formula & case & functional & remark & ¹⁷O quadrupole coupling constant (C_Q) [MHz] & electric-field-gradient (EFG) asymmetry η \\
\hline
a-InGaZnO$_{4}$ cooled at a rate of 3 × 10¹² K/s & O atom (bonded to 3 In; 3.56 Å from the defect) at interstitial H (charge -1; as a hydroxyl; nearest metals In at 2.3 Å, Ga at 2.5 Å, In at 2.5 Å, Ga at 2.8 Å and Zn at 3.0 Å) & r²SCAN & such values missed their lab check; a learned potential made the glass; metals trap two of the electrons, and in HSE06 such forms are almost never as stable as charge +1 & 4.53 & 0.57 \\